Computed values

compound & space group & system & theory & remark & result \\
\hline
Cu₂InGaO₄ & P-3m1 & self-localized electron & r²SCAN & no self-trapped carrier was found & trapping energy E_trap 0.00 eV \\
monoclinic hafnium(IV) oxide & - & C_O–Fᵢ complex & r²SCAN & C_O–F_i(+4) can rearrange into a lower defect; C_O–F_i can rearrange into a lower defect; F_i can rearrange into a lower defect & E_bind (> 0 is attractive) for (C_O-Fᵢ)⁴⁺ formed from C_O⁵⁺ + Fᵢ⁻ 2.91 eV \\
Sc₈CoCu₂(001) surface & C2/m & outermost layer Sc, subsurface Sc and Cu & r²SCAN & - & vacuum work function 3.4 eV \\
BaB₂Se₄ & Cccm & Se_B defect, under the most favorable growth conditions for the defect & r²SCAN+rVV10 with HSE06 band edges & - & ΔEf(q = +3) with the Fermi energy at the VBM 1.06 eV \\
zinc-blende ZnSe & - & Al_Zn–Li_Zn complex & HSE06 & - & magnetic moment (q = 0) 0 μB \\
high-temperature germanium(IV) selenide(001) surface & - & outermost layer 3 Se, subsurface 2 Se, from the bulk band edges & r²SCAN+rVV10 & - & ionization potential 6.0 eV \\
LiMg₂RuH₇ & P6₃/mmc & Ru_Mg defect, in equilibrium with the competing phases the host would decompose into & r²SCAN with HSE06 band edges & further charges may be stable & ΔEf(q = -2) with the Fermi energy at the VBM 11.03 eV; ΔEf(q = -3) with the Fermi energy at the VBM 14.95 eV; ΔEf(q = -4) with the Fermi energy at the VBM 19.25 eV \\
KLiWO4·H2O & Pbca & neutral Li vacancy, Li-rich & r²SCAN & - & unrelaxed E_form 6.40 eV; change in total magnetization 1 μB \\
SiAsTe₃(10-17) surface & R-3 & outermost layer Te, subsurface Te (out of SiTe), Si (out of SiTe), As, Te and Te & r²SCAN+rVV10 & - & direction-averaged surface stress (tensile positive) 0.2 N/m \\
copper chromium thiophosphate(001) surface & P2₁/c & outermost layer 6 S, subsurface Cu & r²SCAN+rVV10 & - & surface energy γ 0.2 J/m2 \\
Tb₃Cu₃Sb₄(100) surface & I-43d & outermost layer half a plane of Tb₂Cu₂, subsurface 2 Sb, from the bulk band edges & r²SCAN & 4f levels left out & ionization potential 4.0 eV \\
PtNb8S20 & C2/m & (201) surface, ending in half a plane of S over 2 S and S & r²SCAN+rVV10 & - & displacement of surface sulfur atoms away from the middle of the slab -0.03 Å \\